DFT results

crystal & symmetry & system & method & result \\
\hline
rhombohedral YOF & - & O-site As (As_O) & HSE06 & r_min(As–O), charge state q = +7 1.73 angstrom; displacement of As from the lattice site in charge state +7 2.55 angstrom; r_min(As–O), charge state q = +5 1.77 angstrom; displacement of As from the lattice site in charge state +5 2.48 angstrom; r_min(As–O), charge state q = +3 1.85 angstrom; displacement of As from the lattice site in charge state +3 2.75 angstrom \\
monoclinic ZrO2 & P21/c & As on O's site, on the 4e site with 3 Zr + 1 O neighbours at a mean 2.21 Å & r²SCAN & r_min(As–O), charge state q = +7 1.77 angstrom; displacement of As from the lattice site in charge state +7 1.85 angstrom \\